{"formula": "Ti4VS8", "sg": "R-3m", "xc": "r²SCAN", "mean atoms-in-molecules (AIM) charge on Ti [e]": 1.79, "mean atoms-in-molecules (AIM) charge on V [e]": 1.42, "mean atoms-in-molecules (AIM) charge on S [e]": -1.07}
{"formula": "Ca2ZrPt3Si4", "sg": "P-4m2", "xc": "r²SCAN", "mean atoms-in-molecules (AIM) charge on Ca [e]": 1.43, "mean atoms-in-molecules (AIM) charge on Zr [e]": 1.52, "mean atoms-in-molecules (AIM) charge on Pt [e]": -1.88, "mean atoms-in-molecules (AIM) charge on Si [e]": 0.31}
{"formula": "orthorhombic MgCoB₄", "sg": "Pbam", "xc": "r²SCAN", "mean atoms-in-molecules (AIM) charge on Mg [e]": 1.72, "mean atoms-in-molecules (AIM) charge on Co [e]": 0.28, "mean atoms-in-molecules (AIM) charge on B [e]": -0.50}
{"formula": "tetragonal SrMg₉Ir₂", "sg": "I4₁/amd", "xc": "r²SCAN", "mean atoms-in-molecules (AIM) charge on Sr [e]": 1.33, "mean atoms-in-molecules (AIM) charge on Mg [e]": 1.08, "mean atoms-in-molecules (AIM) charge on Ir [e]": -5.55}